Computed values

r2SCAN + transition-state theory with a kT/h prefactor gives trivalent Si center back-bonded to two Si atoms and one O atom near the Si(001)/HfSiO$_{4}$ interface (0.7 Å into the Si from interface 1, the upper (001) face of Si against HfSiO4, total charge +1, reaction: Si-H + H on an anion → bare Si + H2) (remark: one path at one site in one model; the same calculation in HSE06 missed its lab check) a log10 k_−1 (k_−1 in s⁻¹, reverse step, ZPE-corrected) at 125 °C of 10.6 and a log10 k_−1 (k_−1 in s⁻¹, reverse step, ZPE-corrected) at 400 °C of 11.8. r2SCAN+rVV10//rev-vdW-DF2 gives the reaction Co(iPr-dad)2* → Co(CH3CH(CH3)NCHCNCH(CH3)CH3)(iPr-dad)* + H* on Co/Si-terminated CoSi(100) precovered with 2.6 CH3 per nm² (1.56 nm² cell, iPr-dad: 1,4-diisopropyl-1,4-diazabutadiene) (remark: the same calculation in rev-vdW-DF2 missed its lab check on clean surfaces' barriers; the energy of spin polarization is rev-vdW-DF2's; the program warned about an electronic state; the slab's lower magnetic state isn't used) a transition-state energy relative to the adsorbed reactant of 0.85 eV. r²SCAN gives a Ga atom (bonded to 4 O at 1.81 to 1.91 Å) in amorphous Ga-Zn-O with Ga:Zn = 5:1 (undefected host, quenched structure no. 6) (remark: such values missed their lab check; a learned potential made the glass) a ⁷¹Ga quadrupole coupling C_Q (eQV_zz/h) of 26.4 MHz and an EFG asymmetry parameter η of 0.72. B3LYP-D4/C-PCM with no outer waters predicts that [Ta(C$_{6}$H$_{12}$NO$_{3}$)(OH)$_{2}$] (solvent: water) (distorted octahedral, singlet, ligand bound by 3 alcohol O and 1 amine N; ligand, in any protonation state: triethanolamine) has an O–H bond length for the most positively charged H of 0.969 Å, a ZPVE of 565.5 kJ mol⁻¹ and a Ta coordination number of 6. HSE predicts that the F-In pair (F$_{N}$–In$_{Ga}$) in α-GaN (charge +1, spin 1/2, about Cs symmetry, nucleus: Ga with 3 N at 1.90 to 1.91 Å and 1 F at 2.10 Å, 3.33 Å from the atom with the most spin, mean of 2 alike) (remark: this charge is never the stable one) has a ⁶⁹Ga nuclear quadrupole coupling eQV_zz/h of 77.4 MHz, an EFG asymmetry parameter η of 0.05, a Voronoi atomic spin population ρ of 0.044 electrons, a site-projected net spin of s character (PAW sphere) of 0.003 electrons, a net p-electron spin within the atom's projector augmented-wave sphere of 0.015 electrons and a d-orbital spin population in the atom's PAW sphere of 0.002 electrons. GGA-PBEsol gives interstitial Ga in wurtzite BeO [P63mc] (in the lowest form on its migration path) (remark: not checked against measurements) a lowest principal value of the defect elastic dipole, q = +3, Fermi energy at the valence-band maximum (expansion positive) of 15.7 eV, an elastic dipole tensor, middle principal component, q = +3, E$_{F}$ at VBM, positive if the defect expands the lattice of 17.7 eV and a largest principal value of the elastic dipole tensor in charge state +3 with the Fermi level at the VBM (positive for lattice expansion) of 36.2 eV. r2SCAN+rVV10//rev-vdW-DF2 predicts that (CH3)3CNH2 adsorbed on Ir(111) precovered with 1.9 (EtCp) per nm² (1.61 nm² cell) (remark: the same calculation in rev-vdW-DF2 missed its lab check on clean surfaces) has an E$_{ads}$ (negative if bound) of -1.53 eV. r²SCAN gives an O atom (bonded to 1 In and 2 Ga; 3.77 Å from the defect) at an O vacancy holding one H (charge -1; as H on metal; the missing O was bonded to 1 In and 2 Ga; nearest metals Ga at 1.6 Å, Ga at 2.0 Å, In at 2.2 Å, Ga at 3.3 Å and Ga at 3.3 Å) in amorphous In-Ga-O with In:Ga = 1:5 (remark: not checked against measurements; a learned potential made the glass; metals trap two of the electrons, and in HSE06 such forms are almost never as stable as charge +1; without the cell's charged background, about 0.2 eV higher per unit of positive charge; with the core hole its sign may differ) an initial-state contribution to the O 1s binding energy shift from the average over O atoms in the defect-free film of 0.25 eV and an O 1s binding energy shift in the initial-state approximation, relative to the same atom without the defect of -0.12 eV. TASK predicts that O_i near the a-HfO$_{2}$/a-InGaZn$_{4}$O$_{7}$ interface (0.5 Å from interface 1 in a-InGaZn$_{4}$O$_{7}$, bonded to 2 O for q = +2 and to 2 Hf + 1 Zn for q = -2) (remark: one site in one model; includes a wider rearrangement of the stack; the defect moves or rebonds away from this site; the same calculation in HSE06 missed its lab check) has an effective U for charge state -1 of -0.06 eV. r²SCAN predicts that P bound to a monovacancy in Ti [P6$_{3}$/mmc] (nearest neighbors of P: 12 Ti) has a P LVM energy (lowest of 3 modes, fixed host) of 25 meV, an energy quantum of the second-highest of the three localised phosphorus vibrations with the host held fixed of 25 meV and a ħω_max of the three P modes (fixed host) of 29 meV. HSE06 on r2SCAN geometries predicts that an O atom (bonded to 1 In, 1 Ga and 1 Zn at 1.82 to 2.20 Å) in InGaZnO$_{4}$ (amorphous, quench rate = 3 K/ps) (undefected host, quenched structure no. 6) (remark: such values missed their lab check; a learned potential made the glass) has a C_Q (e²qQ/h) of ¹⁷O of -2.77 MHz. HSE predicts that a substitutional Be dopant (Be$_{C}$) in cubic diamond (C) (charge 0, spin 1, about Cs symmetry, nucleus: C with 4 C at 1.50 to 1.55 Å, 1.5 Å from the atom with the most spin, mean of 2 alike, the lower in isotropic coupling's size of 2 such) has an A$_{iso}$(¹³C) of -4.18 MHz, an anisotropic ¹³C HFC A$_{aniso}$ (A∥ = A$_{iso}$ + 2A_aniso) of 1.73 MHz, a Voronoi atomic spin population ρ of 0.015 electrons, a site-projected net spin of s character (PAW sphere) of -0.001 electrons and a net p-electron spin within the atom's projector augmented-wave sphere of 0.007 electrons. HSE06 ΔSCF on r2SCAN+rVV10 geometries gives a surface F atom (bonded to 2 Hf; level with the adsorbate-free surface's top heavy atom; one of 2 alike) beside intact adsorbed HfCp(NMe2)3 on fluorinated monoclinic HfO$_{2}$($\bar{1}$11) surface (18.3 F/nm²) (θ = 0.76 nm⁻²) (remark: its lab check passed, but had no case like this; the surface is metastable, as it has a lower form; a bond of the surface opens) an E$_{B}$(F 1s) (adsorbate-free surface E$_{vac}$ = 0, calibrated to one experimental line) of 693.15 eV. r²SCAN gives an O atom (bonded to 1 Ga and 3 Zn; 3.31 Å from the defect) at an O vacancy with one H 3.8 Å away (charge -1; as H on metal; the missing O was bonded to 1 In, 1 Ga and 2 Zn; the metals nearest to the vacant site are Zn at 1.6 Å, In at 1.6 Å, Zn at 2.1 Å, Zn at 2.4 Å and Ga at 2.9 Å) in amorphous In-Ga-Zn oxide (In:Ga:Zn = 1:1:4) (remark: such values missed their lab check; a learned potential made the glass; it may ionize in a larger cell; metals trap two of the electrons, and in HSE06 such forms are almost never as stable as charge +1; the sign means little, as η is near 1) a C_Q (e²qQ/h) of ¹⁷O of 2.24 MHz and an EFG asymmetry parameter η of 0.99. RPBE on rescaled r2SCAN geometries predicts that the C interstitial (C$_{i}$) in ZrB$_{2}$ (zirconium boride) [P6/mmm] (most favorable C site, 2-fold coordinated by B, μ_C = μ(diamond)) (remark: not checked against measurements) has a solution energy E$_{sol}$ excluding zero-point energy of 4.35 eV. r²SCAN predicts that K migration by the vacancy mechanism in W [Pm-3n] (on W's site, paired with a vacancy of W) (remark: this method missed its lab check on differences between solutes) has an activation energy of diffusion with equilibrium vacancies of 5.45 eV and an E$_{a}$ for diffusion at constant c$_{v}$ of 1.68 eV. r²SCAN gives a Zn atom (bonded to 4 O; 3.02 Å from the defect) at interstitial H (charge -1; as H on metal; nearest metals Zn at 1.6 Å, In at 1.9 Å, In at 2.3 Å, Zn at 3.0 Å and Zn at 3.5 Å) in amorphous indium gallium zinc oxide with an atomic ratio of In:Ga:Zn = 3:1:1 (remark: such values missed their lab check; a learned potential made the glass; usually not the lowest form at this charge) a C_Q(⁶⁷Zn) of -13.1 MHz and an EFG asymmetry parameter η of 0.46. PBEsol ΔSCF on r2SCAN+rVV10 geometries gives a Ge atom (in GeH3; bonded to 3 H, and to 4 Cu of the surface) of reacted GeH4 (split into GeH3 (on Cu) and H (on Cu)) on bare Cu(100) (coverage 0.99 per nm²) (remark: its lab check passed, but had no case like this; a 3p hole stands in for the 3d one; other products may be lower) a Ge 3d5/2 binding energy (referenced to the Fermi level, calibrated to one measured line) of 29.64 eV. r²SCAN predicts that (100) cleavage through a layer of substitutional Al on Mo sites in Mo [Im$\bar{3}$m] (Al areal density 2.52 nm⁻², i.e. 1 per 4 in-plane primitive cells, uncharged cell, interlayer spacing 1.58 Å at the cut) (remark: r2SCAN probably overstates the clean faces' magnetism) has an unrelaxed cleavage energy at full separation of 6.960 J/m2. r2SCAN on HSE06 geometries gives the S-Cu pair (S$_{O}$–Cu$_{i}$) in α-quartz SiO$_{2}$ [P3$_{2}$21] (charge 0, spin 1/2, about C1 symmetry, nucleus: O with 2 Si at 1.61 to 1.66 Å, 2.86 Å from the atom with the most spin) (remark: this charge is never the stable one; in a test radical the isotropic part was over 25% off the all-electron value) an a$_{iso}$(¹⁷O) of -69.6 MHz and an anisotropic ¹⁷O hyperfine coupling constant b (A∥ = a + 2b) of -17.7 MHz. GGA-PBEsol gives a free-standing 0.47 nm diameter [111] nanowire of Co [Fm-3m] (10 atoms per repeat) (remark: partly reconstructed from the ideal cut; a lower magnetic state may have been missed) a N(E$_{F}$) of 0.873 states/(eV atom). HSE06 on r2SCAN geometries predicts that an In atom (bonded to 5 O; 2.41 Å from the defect) at interstitial H (charge +1; as a hydroxyl; nearest metals In at 2.4 Å, Zn at 2.5 Å, In at 2.6 Å, In at 2.7 Å and In at 3.0 Å) in amorphous indium gallium zinc oxide with an atomic ratio of In:Ga:Zn = 5:1:6 (remark: such values missed their lab check, which had only other elements; a learned potential made the glass) has a ¹¹⁵In nuclear quadrupole coupling constant (C_Q) of 53 MHz. r2SCAN+rVV10 predicts that the band of the bend of OH bonded to two Al (mixed with the rock of CH3 bonded to Al; the 4th highest in wavenumber of 4 such; one mode per cell) at the reacting site after the step O-SiMe3* + AlMe3 → O-AlMe2* + SiMe4 (earlier: SiMe3(NMe2) binds at O-H and loses NMe2 as HNMe2) on α-Al$_{2}$O$_{3}$(0001) (hydroxylated, bridging OH: 15.3 nm⁻²) (A$_{cell}$ = 1.4 nm²) (remark: the product may have lower forms; less sure, as it couples to atoms that were held) has a share of the assigned vibration in the band of 24 %. G0W0@ωB97X-D3(BJ)//ωB97X-D3(BJ) predicts that gaseous WO2(OMe) (name: methoxodioxotungsten) (remark: not checked against measurements) has a binding energy of occupied level 13, counted from the highest, with levels of like energy grouped of 27.9 eV, a binding energy of occupied level 14, counted from the highest, with levels of like energy grouped of 28.3 eV and a binding energy of occupied level 15, counted from the highest, with levels of like energy grouped of 31.8 eV. r2SCAN on HSE06 geometries gives the Be-Ti pair (Be$_{Al}$–Ti$_{Al}$) in wurtzite AlN (charge -1, spin 1/2, about Cs symmetry, nucleus: Ti with 5 N at 1.91 to 2.74 Å, part of the defect and with the most spin) (remark: not checked against measurements) an e²qQ/h of ⁴⁷Ti of 28.8 MHz. LAK on r2SCAN geometries predicts that an O atom (bonded to 3 In and 1 Ga; to 3 In without the defect; 3.20 Å from the defect) at interstitial H (charge -1; as a hydroxyl; nearest metals In at 2.6 Å, In at 2.6 Å, In at 2.9 Å, In at 3.2 Å and In at 3.5 Å) in amorphous In-Ga oxide (In:Ga = 3:1) (remark: such values missed their lab check; a learned potential made the glass; metals trap two of the electrons, and in HSE06 such forms are almost never as stable as charge +1) has a C_Q (e²qQ/h) of ¹⁷O of 2.22 MHz. rev-vdW-DF2 gives the HCHO* → HCO* + H* step on an Rh(111) slab with 2.5 Me-amd per nm² already adsorbed (1.57 nm² cell, Me-amd: N,N'-dimethylacetamidinate) (remark: not checked against measurements) a reaction energy E$_{rxn}$, non-interacting separate adsorbates of -0.55 eV. LDA on r2SCAN+rVV10 geometries gives a shorted MIM capacitor with a wurtzite AlN(0001) dielectric and Pt(111) electrodes (8 cation planes thick, fcc Pt strained to fit the film, single domain, with 1/3 O added for each outermost cation at its top interface, polarized away from the top interface) (remark: not checked against measurements; an electrode reconstructed; an interface reacted; an electrode reconstructed in the reference capacitor; includes any change in the interface's reconstruction) an uncorrected oxygen incorporation energy at the stoichiometric interface with respect to O$_{2}$ at 0 K of -2.57 eV per O added. ωB97M-V/SMD//B3LYP-D4 predicts that the aqueous cleavage of the In-P bond of InCl2(H2O)-PH2 (a cluster model of InP) by acid hydrolysis with H3O⁺ (3 further explicit waters, etchant at 1 mol/L, hydrolysis) (remark: this method missed its lab check; the change with temperature is unreliable; the metal has fewer neighbors than in many solids, so may react far more easily than its film; the metal may hold too few waters; ωB97M-V's barriers on metals are below measured ones) has a Gibbs free energy barrier at 80 °C (largest rise from the reactants or any preceding minimum) of 78.0 kJ mol⁻¹, a log10(k$_{Eyring}$/s⁻¹) per bond at 80 °C with 1 mol/L etchant of 1.3, a Gibbs free energy barrier at 160 °C (largest rise from the reactants or any preceding minimum) of 93.7 kJ mol⁻¹ and a log10(k$_{Eyring}$/s⁻¹) per bond at 160 °C with 1 mol/L etchant of 1.7. ωB97X-D3(BJ) predicts that the reactant complex of the gas-phase insertion WH2Cp2 + SiF2 → WH(SiHF2)Cp2 (singlet spin state) has a distance between the W and H atoms whose bond is broken in the reaction of 1.71 Å, a Mayer bond index of the W-H bond that the reaction cleaves of 0.70, a d(W–Si) for the bond formed by the reaction of 3.10 Å, a W-Si MBO (bond formed on reaction) of 0.47, a d(Si–H) for the bond formed by the reaction of 2.04 Å and a Si-H MBO (bond formed on reaction) of 0.17. ωB97M-V//ωB97X-D3(BJ) predicts that the gas-phase protolysis InH2(CH3) + H2 → InH3 + CH4 has a 298 K reaction enthalpy of -38.4 kJ mol⁻¹, a Gibbs free energy of reaction at 100 °C and 1 bar of -35.6 kJ mol⁻¹, a Gibbs free energy of reaction at 200 °C and 1 bar of -34.7 kJ mol⁻¹, a Gibbs free energy of reaction at 300 °C and 1 bar of -33.4 kJ mol⁻¹ and a Gibbs free energy of reaction at 400 °C and 1 bar of -31.9 kJ mol⁻¹. PBEsol on rescaled r2SCAN geometries predicts that a single Br atom inserted into amorphous TiSi (one cell, lowest-energy site, Ti neighbor distances 2.56, 2.58, 2.61, 2.62, 2.77, 2.83 Å, no zero-point correction) (remark: not checked against measurements; a site's energy may be too low, if the glass itself settled; a most stable site has a host atom moved to another place, and a lower one may have been missed; a learned potential made the glass) has an absorption energy per atom at the most stable site relative to Br$_{2}$ gas of 0.16 eV.